Computed values

According to ωB97X-D3(BJ), gaseous S(NEtMe)2⁺ (doublet, cation of: bis(ethylmethylamido)sulfur) has a ZPE correction of 6.127 eV. At the ωB97X-D3(BJ) level, gaseous PH(NEtMe)2 (name: bis(ethylmethylamino)phosphine) shows a ZPE correction of 6.377 eV. At the ωB97X-D3(BJ) level, gaseous CoCp(vtms) (name: (cyclopentadienyl)(vinyltrimethylsilane)cobalt) shows a ZPE correction of 6.562 eV. At the ωB97X-D3(BJ) level, gaseous CuCl(NCMe)⁻ (doublet, rearranged, anion of: (acetonitrile)chlorocopper) shows a ZPE correction of 1.252 eV, a lowest harmonic wavenumber ν̃_min of 70 cm-1 and a max. harmonic vib. freq. of 3114 cm-1. At the ωB97X-D3(BJ) level, gaseous BMe2(hfac)⁺ (doublet, cation of: (hexafluoroacetylacetonato)dimethylborane) shows a ZPE correction of 3.975 eV. At the ωB97X-D3(BJ) level, gaseous SbH(iPr)2 (name: hydridodiisopropylantimony) shows a ZPE correction of 5.317 eV.